We ran TASK on Ga vacancy near the pseudomorphic Al0.25Ga0.75N/GaN(0001) interface (4.2 Å into the Al0.25Ga0.75N from interface 1, the Ga face, (0001), of GaN against Al0.25Ga0.75N, at a site bonded to 4 N) (remark: one site in one model; one charge is only metastable; the defect moves or rebonds away from this site; not converged with the cell's size; the same calculation in HSE06 missed its lab check) and found that its transition level above valence band of GaN (+4/+3) is -0.47 eV. We ran TASK on interstitial O near the interface of SiO2 on the polar faces of GaN (3.0 Å into the GaN from interface 1, the Ga face, (0001), of GaN against SiO2, bonded to 4 Ga at charge +2, bonded to 3 Ga + 1 N at charge 0) (remark: one site in one model; includes a wider rearrangement of the stack; the defect moves or rebonds away from this site; the same calculation in HSE06 missed its lab check) and found that its transition level above valence band of GaN (+2/+1) is 0.97 eV and its transition level above valence band of GaN (+1/0) is 2.13 eV.